When K2TeO3 (space group Cc) is calculated with DFT (LDA) (remark: doubtful: it includes the strain energy of another functional's geometry), the heat of formation is -1.74 eV/atom. We ran DFT-HSE06 on W2TiMoSe8 (space group Pmm2) (+0.75% shear deformation between [010] and [100]) and found that its average DOS within approximately ±0.4 eV of the Fermi level is 0.205 states/eV per atom. When ordered MgAs0.5P3.5 (space group P1) (biaxially strained by -1% in the (001) plane) is calculated with DFT-HSE06, the minimum optical phonon frequency ω_min at the Γ point (imaginary modes negative) is 120.7 cm⁻¹. When TaPd2 (space group I4/mmm) is calculated with DFT (LDA), the minimum optical phonon frequency ω_min at the Γ point (imaginary modes negative) is 129.7 cm⁻¹. We ran MACE-MPA-0 (machine-learned potential) on tetragonal zircon BiVO4 (space group I41/amd) (+1.6% biaxial strain in the (001) plane) and found that its energy relative to the unstrained structure is 3.585 meV per atom and its half-trace of the in-plane stress tensor (compression negative) is 2.303 GPa. We ran DFT-r2SCAN on PtRhAl2 (space group Fm-3m) and found that its average volume per atom is 13.8 Å³/atom. We ran MACE-MPA-0 (machine-learned potential) on Ta2TiW3 (space group Cmmm) and found that its average volume per atom is 16.7 Å³/atom. When LiCu3SSe (space group P3m1) is calculated with DFT-PBEsol (remark: without LO-TO splitting), the highest phonon wavenumber at q = 0 (without LO–TO splitting) is 421 cm⁻¹.